When trigonal BF5KRb (P3m1) is calculated with PBEsol, the total magnetic moment per atom is 0.00 μ_B/atom.

When rhombohedral AuSe2Y (R-3m) is calculated with r²SCAN+rVV10, the total magnetic moment per atom is 0.00 μ_B/atom.

We ran r²SCAN+rVV10 on trigonal BaMn2Sb2 (P-3m1) and found that its total magnetic moment per atom is 0.00 μ_B/atom.

We ran PBE on tetragonal Cu4Ru4Ti7 (I4/mmm) and found that its total magnetic moment per atom is 0.00 μ_B/atom.

We ran r²SCAN+rVV10 on orthorhombic BiCdCsS2Se (Cmcm) and found that its total magnetic moment per atom is 0.00 μ_B/atom.

When tetragonal HRh2 (P-4m2) is calculated with r2SCAN, the total magnetic moment per atom is 0.63 μ_B/atom.

When rhombohedral Cl6Te (R-3) is calculated with rev-vdW-DF2, the total magnetic moment per atom is 0.00 μ_B/atom.

When Hf2CSb2 (P-3m1) is calculated with r²SCAN+rVV10, the total magnetic moment per atom is 0.00 μ_B/atom.